Calculated properties

crystal	symmetry	theory	magnetization M [μB/atom]
hafnium iron phosphide (Hf₂Fe₁₂P₇)	P6̄	r²SCAN	0.01
iron copper antimonide (FeCuSb₆)	C2/m	r²SCAN	0.07
BaCaBi	P4/nmm	r²SCAN+rVV10	0.33
thallium copper cobalt oxide (Tl₂CuCoO₄)	Fddd	r²SCAN+U+rVV10	0.00